Calculated properties

According to DFT-r2SCAN, sulfur replacing chlorine (SCl) (next to 1 Mg and 2 Mn) in a sheet of Mg2MnCl6 (1 out of 18) (remark: doubtful) has a work function φ of 6.27 eV.
At the DFT-r2SCAN level, tetragonal Ti3Nb2Ru5(110) surface in P4/mmm, No. 123 (slab thickness = 8.7 Å) shows a work function φ of 4.50 eV.